Simulation summary

amorphous InGaZnO4 (cooled at 270 K/ps), O atom (bonded to 1 In, 1 Ga and 1 Zn; 2.50 Å from the defect) at interstitial H (charge -1; as H on metal; nearest metals Ga at 1.7 Å, In at 2.3 Å, Ga at 2.5 Å, Ga at 2.6 Å and Zn at 3.1 Å) by r2SCAN (remark: such values missed their lab check; a learned potential made the glass; usually not the lowest form at this charge) → C_Q(¹⁷O) 5.64 MHz, EFG asymmetry parameter η 0.16